Computed values

[r2SCAN+rVV10] 4-atom aluminum nucleus on clean TiN(111) (Ti-terminated), lowest-energy structure found, unreacted with the surface (remark: this method missed its lab check; a larger cell may hold a lower, longer shape; the slab's magnetism may be an artefact): energy gain per atom on clustering of isolated adatoms (positive if clustering is favourable) = 0.44 eV, energy required to detach a single atom from the cluster onto the bare surface as an isolated adatom = 0.49 eV, energy per metal atom referenced to the bulk phase of the metal = -0.52 eV, E_bind per atom, free-atom reference (positive = stable) = 4.26 eV, fragmentation energy, N → 2 + 2 atoms, both fragments adsorbed = 1.05 eV